Formula; Symmetry; observed; Functional; Remark; Energy of formation [eV/atom]
ordered CoGe0.25Si0.75; R3, No. 146; -; DFT (LDA); -; -0.6
Ni3Ag3Sn2; R3m, No. 160; -; RPBE; doubtful: it includes the strain energy of another functional's geometry; 0.1
trigermanium tetranitride (Ge3N4); P31c, No. 159; Ge3N4 (phase not stated): formation enthalpy -65.3 kJ/mol (298 K); MS2; doubtful: it includes the strain energy of another functional's geometry; -0.1
Ta2F; C2/m, No. 12; -; LAK; doubtful: it includes the strain energy of another functional's geometry; -1.0
Hg2AsF; P3m1; -; SevenNet-0 (machine-learned potential); -; -0.4
Mn2NiPdSb2; R3m, No. 160; -; PET-OMat-S (machine-learned potential); -; -0.2
ordered CuIn0.75Ga0.25O2; P-3m1, No. 164; -; PW91; doubtful: it includes the strain energy of another functional's geometry; -1.2
cadmium dibromide (CdBr2); P-3m1, No. 164; CdBr2 (R-3m): formation enthalpy -1.092 eV/atom (298 K); PBE+D3(BJ); -; -1.1
barium carbonate (BaCO3); R32, No. 155; BaCO3 (witherite, Pnma): formation enthalpy -1216.3 kJ/mol (298 K); DFT-PBE; -; -2.2
germanium(II) telluride (GeTe); P-6m2, No. 187; GeTe (R3m): formation enthalpy -0.16912 eV/atom (298 K); DFT-PBE; -; 0.1
ordered GeS0.25Se0.5Te0.25; Cm, No. 8; -; rVV10; -; -0.2
NbCoSi; P-62m, No. 189; -; DFT-PBEsol; -; -0.7
Cu2CoSn; Fm-3m, No. 225; -; DFT (LDA); doubtful: it includes the strain energy of another functional's geometry; 0.2
InB3N3P; P3m1, No. 156; -; SevenNet-0 (machine-learned potential); doubtful: it includes the strain energy of another functional's geometry; 0.3
TiSn2S6; P-3m1, No. 164; -; PBE+D3(BJ); -; -0.8
In2Ga3As5; R3m; -; DFT-PBEsol; -; -0.2
Hf3P2S3; P-62m, No. 189; -; PET-OMAD-S (machine-learned potential); -; -1.2
Li4Cu2AgAl; R-3m; -; DFT-PBEsol; -; 0.0
calcium ruthenium trioxide (CaRuO3); Imma, No. 74; -; DFT-PBEsol; -; -1.9
lanthanum aluminium oxide (LaAlO3); P3m1, No. 156; LaAlO3 (perovskite, R-3c): formation enthalpy -1801.6 kJ/mol, or -3.7345 eV/atom (298 K); WC; doubtful: it includes the strain energy of another functional's geometry; -2.9
PtPd3SiGe3; Pm; -; DFT (LDA); doubtful: it includes the strain energy of another functional's geometry; -0.5
ordered GeS0.25Se0.75; Pmmm, No. 47; -; DFT-PBEsol; -; -0.2
Cr2MoO9; Cmmm, No. 65; -; DFT-PBEsol; -; -1.5
Cd3Ga8; Immm, No. 71; -; DFT-r2SCAN; -; 0.1
InGa5As5Sb; P3m1; -; SevenNet-l3i5 (machine-learned potential); -; -0.3
SrH4As2O8; P-1; -; DFT-PBE; -; -1.5
InAlTe3; P63/mmc, No. 194; -; DFT (LDA); -; -0.2
NaMnSn3O8; Cm, No. 8; -; PBE+U; -; -2.0
Cu3Te2; P4mm; -; PET-OMAD-S (machine-learned potential); -; 0.0
CuAuO2; R-3m, No. 166; -; SevenNet-l3i5 (machine-learned potential); -; -0.1
LaBiSc2O6; R32, No. 155; -; RPBE; -; -2.8
WRe3O12; Pmm2, No. 25; -; rev-vdW-DF2; -; -1.7